First-principles data

formula & symmetry & system & functional & result \\
\hline
TaAg2In & #99 & on the lattice of ZrAg2In & r²SCAN & ⟨d_NN⟩ 2.931 angstrom; mean Ta-site bond distance (CN = 12) 3.052 angstrom \\
Zn4Cu2Ga & I4/mmm & on the lattice of Au4Cu2Ga & r²SCAN & ⟨d_NN⟩ 2.668 angstrom; mean Zn-site bond distance (CN = 10) 2.770 angstrom \\
TiNi4Ga & F-43m & on the lattice of ZrNi4Ga & r²SCAN & ⟨d_NN⟩ 2.516 angstrom; mean Ti-site bond distance (CN = 16) 2.821 angstrom \\
SrCu2In2 & #139 & on the lattice of SrIr2In2 & r²SCAN & ⟨d_NN⟩ 2.764 angstrom; mean Cu-site bond distance (CN = 5) 2.674 angstrom \\